DFT results

1. manganese carbide (Mn4C) (Pm-3m), C-site P (PC), substitution level 1/7: r²SCAN lattice constant a 4.066 Å, mean distance from the doped site to its 6 nearest neighbours 2.257 Å, change in volume per atom 10.22 %
2. thallium(III) selenide (C2/c): r²SCAN lattice constant a 12.79 Å, lattice constant b 6.385 Å, lattice constant c 7.595 Å, density 7.437 g/cm³, mean distance to the nearest neighbour 2.732 Å, β of the conventional cell 111.7 °
3. indium aluminum telluride (InAlTe3) (R3m), Al-site Co (CoAl), substitution level 1/7: r²SCAN+rVV10 lattice constant a 4.152 Å, lattice constant c 30.52 Å, mean distance from the doped site to its 6 nearest neighbours 2.635 Å, change in volume per atom 4.554 %
4. 3R delafossite CuO2Y, Y-site Sn (SnY), substitution level 1/7: r²SCAN lattice constant a 3.523 Å, lattice constant c 17.11 Å, mean distance from the doped site to its 6 nearest neighbours 2.270 Å, change in volume per atom -0.129 %
5. awaruite (FeNi3), Fe-site Ti (TiFe), doped with 25% titanium: GGA-PBEsol lattice constant a 3.508 Å, mean distance from the doped site to its 12 nearest neighbours 2.501 Å, change in volume per atom 1.795 %
6. NbRhAl2, (110) film, about 8 Å thick (on the ordered crystal's own axes): GGA-PBEsol lattice constant a 4.142 Å, lattice constant b 6.873 Å, mean distance to the nearest neighbour 2.580 Å, height between the outermost atoms 6.329 Å
7. WIrO4 (Cmmm): r²SCAN lattice constant a 6.552 Å, lattice constant b 6.705 Å, lattice constant c 3.043 Å, density 10.93 g/cm³, mean distance to the nearest neighbour 1.972 Å, shortest distance between two atoms 1.923 Å
8. Cr3Si-type Mo3Pt, Pt-site As (AsPt), doped with 6.25% arsenic: r²SCAN lattice constant a 4.982 Å, mean distance from the doped site to its 12 nearest neighbours 2.762 Å, change in volume per atom -0.154 %
9. RuSn4 intermetallic (Ccce): r²SCAN lattice constant a 6.287 Å, lattice constant b 12.11 Å, lattice constant c 6.290 Å, density 7.985 g/cm³, mean distance to the nearest neighbour 2.727 Å, shortest distance between two atoms 2.727 Å
10. Hf2S7TeZr2 (Pm), Zr-site vanadium (next to 4 S and 2 Te), substitution level 1/4: r²SCAN+D3(BJ) lattice constant a 6.350 Å, lattice constant b 3.620 Å, lattice constant c 12.16 Å, mean distance from the doped site to its 6 nearest neighbours 2.557 Å, change in volume per atom -2.215 %
11. cadmium mercury zinc selenide (Cd3Hg3Zn2Se8) (Cmm2), Se-site Sb (SbSe) (next to 2 Cd, 1 Hg and 1 Zn), substitution level 1/16: r²SCAN lattice constant a 8.478 Å, lattice constant b 8.543 Å, lattice constant c 12.25 Å, mean distance from the doped site to its 4 nearest neighbours 2.708 Å, change in volume per atom 1.107 %
12. O2SbY2 (Fmmm): r²SCAN lattice constant a 5.432 Å, lattice constant b 5.436 Å, lattice constant c 13.29 Å, density 5.612 g/cm³, mean distance to the nearest neighbour 2.476 Å, mean distance from Sb to its 20 nearest neighbours 3.705 Å